Q: What does r2SCAN+rVV10 give for orthorhombic bismuth tungstate (Pca21)?
A: The hole self-trapping energy is 0.35 eV and the depth of the self-trapped hole's level is 1.01 eV.

Task: estimate the r²SCAN result for intermetallic MnCo2Sn3 (Cmmm).
Answer: density 8.19 g/cm³, energy above competing phases 83 meV/atom, cohesive energy 3.75 eV/atom and states at Fermi level 0.32 per eV per atom

Task: estimate the r²SCAN result for Bi7GaV24O72 (C2).
Answer: volume 15 Å³ per atom

Task: estimate the DD-r2SCANH with spin-orbit coupling result for LaSnSe3 (P21/c).
Answer: theoretical band gap 1.9 eV